{"formula": "Zr2S", "sg": "P63/mmc", "xc": "HSE06 hybrid DFT", "atomic volume [Å³ per atom]": 20}